First-principles data

| formula | space group | case | theory | isotropic ¹³C hyperfine coupling a [MHz] | axial ¹³C hyperfine coupling b (A∥ = a + 2b) [MHz] | net spin on the atom (in its Voronoi cell) [electrons] |
|---|---|---|---|---|---|---|
| 4H-SiC | P6<sub>3</sub>mc | F-on-C substitution next to a N-on-C substitution (F<sub>C</sub>–N<sub>C</sub>), 4H polytype, charge -1, spin 1/2, on the hexagonal site of C and the quasi-cubic site of C, about C1 symmetry, nucleus: C with 4 Si at 1.85 to 1.88 Å, 1.88 Å from the atom with the most spin | DD-PBE0 on HSE06 geometries | 32.2 | 3.86 | 0.043 |